Calculated properties

Within PBEsol+DMFT, La3FeBi [R3m] is found to have a largest local d moment surviving at long times in the paramagnet of 0.161 Bohr magnetons, a highest instantaneous on-site magnetic moment of the d electrons of 1.688 Bohr magnetons and a quasi-particle mass in units of the bare band mass of 1.071.